DFT results

ZnNi2Mn (space group No. 225)
functional: SOGGA
density of states within about 0.4 eV of the Fermi level: 0.606 states/eV per atom
spin polarisation near the Fermi level: -22.46 %
largest spin moment on one atom: 3.338 μB

ZnMnSc6N2 (space group No. 155)
functional: DFT (PBEsol)
net magnetic moment: 0.35 μB/atom

Mg2PdSn2 (space group I41/amd), (001) surface, 14.7 Å film
functional: HSE06 hybrid DFT
density of states within about 0.2 eV of the Fermi level: 0.339 states/eV per atom

Al5Cu3Ir2 (space group No. 12), neutral Al monovacancy (next to 5 Al, 4 Cu and 2 Ir), 30-atom supercell
functional: HISS
density of states within about 0.4 eV of the Fermi level: 0.265 states/eV per atom

AlGa2Mn3 (space group No. 65), (100) surface plane, film 5.7 angstroms in thickness
functional: HISS
net magnetic moment: 1.94 μB/atom

CuNi3 (space group No. 12), (010) surface plane, film 7.4 angstroms in thickness
functional: vdW-DF2
net magnetic moment: 0.40 μB/atom

Cu2Co4Nb3Ta3 (space group No. 139)
functional: HSE06 hybrid DFT
remark: doubtful: the cells may differ in a second way, such as a distortion that only some of them made, so their differences needn't come from the stated change
volume: 14.2 Å³/atom

PtS2Cl2 (space group No. 12), two-dimensional crystal, layer count 4
functional: TASK
electron affinity: 6.27 eV

ScCaB4 (space group No. 191), (11-20) surface plane, film 9.5 angstroms in thickness
functional: DFT-LDA
remark: doubtful: it includes the strain energy of another functional's geometry
surface energy: 2.32 J/m2

Mn2YB2 (space group No. 139)
functional: r2SCAN meta-GGA
net magnetic moment: 0.67 μB/atom

MgAg2GeTe4 (space group I-42m)
functional: mBEEF
remark: doubtful: it includes the strain energy of another functional's geometry
formation energy: -0.36 eV/atom

TaCa5N4F2 (space group No. 38), neutral N monovacancy (5-fold site), 36-atom supercell, referenced to the pure elements
functional: r2SCAN meta-GGA
remark: doubtful: a missing or small moment may come from starting with too little spin, or none
formation energy: 3.48 eV

Os4BaSb12 skutterudite, neutral Sb antisite on the Os site, 34-atom supercell
functional: r2SCAN meta-GGA
density of states within about 0.4 eV of the Fermi level: 0.245 states/eV per atom

InPd2RhSc4 (space group No. 166), Zn incorporated on the Pd sublattice, 1-in-8 replacement
functional: r2SCAN meta-GGA
density of states within about 0.4 eV of the Fermi level: 0.591 states/eV per atom

Ga5N2P3 (space group Imm2)
functional: r2SCAN meta-GGA
formation energy: -0.39 eV/atom

AlCuTi (space group No. 38)
functional: HSE06 hybrid DFT
density of states within about 0.4 eV of the Fermi level: 0.357 states/eV per atom
spin polarisation near the Fermi level: -2.43 %
largest spin moment on one atom: 1.286 μB